{"formula": "tetragonal (P42/nmc) HfO2 with Al on 6.25% of the cation sites and Ta on 6.25% of the cation sites", "case": "stress-free, one quasi-random Hf28Al2Ta2O64 cell", "xc": "HSE06 on r2SCAN+rVV10 geometries", "remark": "the same calculation in r2SCAN+rVV10 missed its lab check; the tetragonal cell is distorted, and is tetragonal only on average", "energy difference from the polar Pca2_1 phase, E − E(Pca2_1) [meV per formula unit]": 14.4}
{"formula": "monoclinic (P21/c) ZrO2 with Sn on 12.5% of the cation sites", "case": "stress-free, one quasi-random Zr28Sn4O64 cell", "xc": "DFT (LDA)", "remark": "not checked against measurements", "energy difference from the polar Pca2_1 phase, E − E(Pca2_1) [meV per formula unit]": -28.8}
{"formula": "La,Nb co-doped antipolar orthorhombic Pbca HfO₂ with 12.5% La and 12.5% Nb on the cation sites", "case": "fully relaxed Hf₂₄La₄Nb₄O₆₄ supercell, one special quasi-random structure", "xc": "r2SCAN+rVV10", "remark": "not checked against measurements", "energy difference from the polar Pca2_1 phase, E − E(Pca2_1) [meV per formula unit]": -6.0}
{"formula": "antipolar orthorhombic (Pbca) ZrO2 with Ce on 12.5% of the cation sites, with the dopants clustered on neighbouring sites", "case": "relaxed lattice, Zr₂₈Ce₄O₆₄ simulation cell", "xc": "HSE06 on r2SCAN+rVV10 geometries", "remark": "not checked against measurements", "energy difference from the polar Pca2_1 phase, E − E(Pca2_1) [meV per formula unit]": -1.0}
{"formula": "non-polar orthorhombic (Pbcn) HfO2 with Zr on 50% of the cation sites, with the dopants filling adjacent cation planes in turn, normal to the polar phase's b axis", "case": "relaxed lattice, Hf₁₆Zr₁₆O₆₄ simulation cell", "xc": "r2SCAN+rVV10", "remark": "not checked against measurements", "energy difference from the polar Pca2_1 phase, E − E(Pca2_1) [meV per formula unit]": 87.7}
{"formula": "monoclinic ZrO₂ (P21/c) alloyed with Lu and Nb at 6.25% and 6.25% of the metal sites, respectively", "case": "fully relaxed Zr₂₈Lu₂Nb₂O₆₄ supercell, one special quasi-random structure", "xc": "DFT-PBEsol", "remark": "not checked against measurements", "energy difference from the polar Pca2_1 phase, E − E(Pca2_1) [meV per formula unit]": -48.9}
{"formula": "monoclinic (P21/c) ZrO2 with La on 12.5% of the cation sites and compensating vacancies on 3.12% of the O sites, with the dopants filling adjacent cation planes in turn, normal to the polar phase's a axis", "case": "relaxed lattice, Zr₂₈La₄O₆₂ simulation cell", "xc": "DFT-PBEsol", "remark": "not checked against measurements; a more distorted form of the stress-free polar phase is lower", "energy difference from the polar Pca2_1 phase, E − E(Pca2_1) [meV per formula unit]": -29.1}
{"formula": "antipolar orthorhombic (Pbca) ZrO2 with Al on 6.25% of the cation sites, compensating vacancies on 1.56% of the O sites and uncompensated vacancies on 3.12% of the O sites", "case": "stress-free, one quasi-random Zr30Al2O61 cell", "xc": "HSE06 on r2SCAN+rVV10 geometries", "remark": "not checked against measurements", "energy difference from the polar Pca2_1 phase, E − E(Pca2_1) [meV per formula unit]": 23.9}
{"formula": "monoclinic (P21/c) Hf0.5Zr0.5O2 with Yb on 6.25% of the cation sites and compensating vacancies on 1.56% of the O sites", "case": "stress-free, one quasi-random Hf15Zr15Yb2O63 cell", "xc": "DFT-PBEsol", "remark": "not checked against measurements", "energy difference from the polar Pca2_1 phase, E − E(Pca2_1) [meV per formula unit]": -47.8}
{"formula": "monoclinic P21/c ZrO₂ with 6.25% cation-site Yb doping and 1.56% of O sites vacant for charge compensation", "case": "fully relaxed Zr₃₀Yb₂O₆₃ supercell, one special quasi-random structure", "xc": "DFT-PBEsol", "remark": "not checked against measurements", "energy difference from the polar Pca2_1 phase, E − E(Pca2_1) [meV per formula unit]": -45.8}
{"formula": "P42/nmc Hf₀.₅Zr₀.₅O₂ containing 12.5 cation% Al, 6.25 cation% Ti and compensating vacancies on 3.12% of O sites", "case": "fully relaxed Hf₁₃Zr₁₃Al₄Ti₂O₆₂ supercell, one special quasi-random structure", "xc": "DFT (r2SCAN)", "remark": "the same calculation in r2SCAN+rVV10 missed its lab check; a more distorted form of the stress-free polar phase is lower", "energy difference from the polar Pca2_1 phase, E − E(Pca2_1) [meV per formula unit]": -41.1}
{"formula": "antipolar orthorhombic (Pbca) Hf0.5Zr0.5O2 with Ce on 9.38% of the cation sites", "case": "stress-free, one quasi-random Zr15Hf14Ce3O64 cell", "xc": "r2SCAN+rVV10", "remark": "not checked against measurements", "energy difference from the polar Pca2_1 phase, E − E(Pca2_1) [meV per formula unit]": -10.7}